DFT results

formula  space group  system  method  remark  result  expt.
Sc27CN27  I4mm  -  r²SCAN  -  E_form -2.1 eV atom⁻¹  -
Pd3EuO4  Pm-3n  -  r²SCAN  -  shear modulus G 60 GPa; modulus of elasticity 162 GPa  -
TiZr3Ba4O12  Im-3m  (001)-oriented surface  r2SCAN+rVV10  -  surface energy γ 1.3 J m⁻²  -
Ag2SrSi2  I4/mmm  (112)-oriented surface  BEEF-vdW, on RPBE's structures  -  energy of adsorption Ead of oxygen at the BEEF-vdW level -1.01 eV; ΔE_OOH* (BEEF-vdW) 2.48 eV; difference in adsorption energies (O minus OOH) at the BEEF-vdW level -3.49 eV  -
NbTe4  P4/ncc  -  r2SCAN+rVV10  -  calculated energy band gap 0.0 eV  NbTe4 (P4/mcc): band gap = 0 eV (metallic, no gap)
PdErP  Pnma  -  r²SCAN  -  shear modulus G 68 GPa; modulus of elasticity 174 GPa  -
AlZnLa3S7  P63  -  r²SCAN  -  incompressibility 59 GPa  -
cubic barium metastannate  Pm-3m  -  the study of doping limits (r2SCAN+rVV10, against HSE06's band edges)  -  p-type pinning level E_pin − E_VBM 0.69 eV; n-type pinning energy below the CBM -1.67 eV  -
TaThN3  Pnma  -  HSE06  -  calculated lowest direct bandgap 1.53 eV  -
WNb  Cmmm  -  r2SCAN+rVV10  -  density 13.83 g/cm3; energy relative to competing phases 18 meV per atom; atomisation energy per atom 7.62 eV atom⁻¹; DOS at the Fermi level 0.59 per eV per atom  -
AlAgP2S6  C2  -  HSE06  -  calculated lowest direct bandgap 3.17 eV; calculated energy gap including spin-orbit interaction 2.82 eV  -
Cu2SrO4  I41/a  -  r2SCAN+rVV10  -  atomic volume 12 Å^3/atom  -
TiNb4In  Cmmm  -  r²SCAN  the magnetic order is undecided  max. atomic moment 0.31 μB; magnetization 0.00 T; magnitude of the spin polarisation P at the Fermi energy 0.00 %; energy change from FM to the most stable non-FM ordering -2 meV per magnetic atom  -
Ge2AsTe4  C2/m  -  r2SCAN+rVV10  -  magnetic moment per atom 0.0 μB per atom  -
NiAs-type PtSn  P63/mmc  -  r2SCAN+rVV10  -  magnetic moment per atom 0.0 μB per atom  -
Pb2Te3  C2/c  (100)-oriented surface  r2SCAN+rVV10  -  surface energy γ 0.4 J m⁻²  -